Simulation summary

According to HSE06, interstitial Ta in 4H-SiC (4H polytype, charge 0, spin 1/2, about C3v symmetry, nucleus: C with 4 Si at 1.87 to 1.89 Å, 5.03 Å from the atom with the most spin, mean of 3 alike) has a ¹³C hyperfine tensor eigenvalue with the smallest absolute value of 11.0 MHz, a middle principal component of the carbon-13 HFC tensor (ordered by magnitude) of 11.1 MHz, a principal ¹³C hyperfine coupling constant of largest magnitude of 12.7 MHz and a core-polarization correction to the ¹³C Fermi-contact hyperfine coupling of -0.23 MHz.